| compound | space group | functional | remark | energy of mixing from CaPo and CaTe in the Fm-3m structure [meV/atom] |
|---|---|---|---|---|
| Ca4PoTe3 | No. 221 | WC | doubtful: it includes the strain energy of another functional's geometry | 4.541 |